Computed values

| crystal | case | functional | remark | maximum depth d_max of F below the topmost host atom (negative above it) [Å] | shortest distance reached between the projectile and any molybdenum atom [Å] | shortest distance reached between the projectile and any sulfur atom [Å] | largest kinetic energy acquired by a recoiling S atom of the target [eV] | largest kinetic energy acquired by a recoiling Mo atom of the target [eV] |
|---|---|---|---|---|---|---|---|---|
| single layer of MoS2 | one impact of a neutral 25 eV F atom, incident along the normal, aimed at a point 0.1 Å from the highest Mo atom, on a line that passes 1.77 Å from S at the top and 1.80 Å from S at the top, slab at 0 K | r2SCAN molecular dynamics | one trajectory, not a mean | 0.34 | 1.29 | 1.78 | 2.51 | 8.87 |